First-principles data

In experiments on MgSiP2 (I-42d), the band gap is 2.03 eV (chalcopyrite, 298 K, pseudodirect, E perpendicular to c, photoconductivity). With PBE0, we obtain for chalcopyrite MgSiP$_2$ a PBE0 band gap of 2.67 eV.